Computed values

- IrBiAs (P2<sub>1</sub>/c): r2SCAN meta-GGA V<sub>zz</sub>(Bi) 26.2 ×10²¹ V/m², EFG asymmetry (Bi) 0.82, unsigned quadrupole coupling constant (QCC) of Bi 267 MHz, highest nuclear quadrupole resonance frequency of bismuth 41.9 MHz, V<sub>zz</sub>(As) -10.0 ×10²¹ V/m², EFG asymmetry (As) 0.47
- C15 TaCo<sub>2</sub>: r2SCAN meta-GGA V<sub>zz</sub>(Ta) 0.00 ×10²¹ V/m², V<sub>zz</sub>(Co) -3.67 ×10²¹ V/m², EFG asymmetry (Co) 0.00, unsigned quadrupole coupling constant (QCC) of Co 37.2 MHz, highest nuclear quadrupole resonance frequency of cobalt 7.98 MHz
- CsCuBrF<sub>2</sub> (Cmcm): r²SCAN+U V<sub>zz</sub>(F) 12.1 ×10²¹ V/m², EFG asymmetry (F) 0.01
- TaRu<sub>6</sub>In<sub>5</sub> (Cmmm): r2SCAN meta-GGA V<sub>zz</sub>(Ta) 2.45 ×10²¹ V/m², EFG asymmetry (Ta) 0.06, unsigned quadrupole coupling constant (QCC) of Ta 188 MHz, highest nuclear quadrupole resonance frequency of tantalum 40.2 MHz